r2SCAN+rVV10 run on ruthenium diselenide (RuSe2) (P2_1/m, #11) finished: electron mass within layers = 1.3 m_e, electron density of states mass = 1.8 m_e, effective density of conduction states at 300 K = 6.1e+19 per cm³, distance to the next conduction band = 0.00 eV, hole mass = 0.68 m_e, hole mass within layers = 1.4 m_e
r²SCAN run on SrLa2Ga4 (Immm) finished: elastic constant (C44) = 23.3 GPa, elastic constant (C55) = 23.9 GPa, elastic constant (C66) = 40.7 GPa